DFT results

GeSb2Te4 (space group R3m), biaxial ε∥ = +1.5%, (0001) plane by rev-vdW-DF2 → strain normal to the (0001) plane -1.569 %
LaOH (space group Fddd) by MACE-MPA-0 (machine-learned potential) → bulk modulus 81 GPa
Sc2InN3 (space group Immm) by PBE → lattice constant a 3.253 Å, lattice constant b 4.589 Å, lattice constant c 9.687 Å, density 5.667 g/cm³, mean distance to the nearest neighbour 2.248 Å
Ba2CoMnO5 (space group Ima2) by PBE+U → net moment 0.00 μB/atom
GeSi5N8 (space group I-4), biaxial ε∥ = +1.5%, (100) plane by PBEsol (remark: doubtful) → hole mass (harmonic mean over directions) 1.337 m_e
Fe3Co2Pt (space group Cmmm) by PET-OMat-S (machine-learned potential) → lowest optical phonon at the zone centre (negative if imaginary) 98.24 cm⁻¹
BaSrHfZrO6 (space group P2/m), P = 6 GPa by LDA → hole mass (harmonic mean over directions) 1.200 m_e
1T-SnSe2, biaxial ε∥ = -3%, (0001) plane by PBE+D3(BJ) (remark: doubtful) → static permittivity 19.5; vs experimental value: unstrained SnSe2 (P-3m1): static permittivity 23.2 (in the basal plane, infrared reflectivity)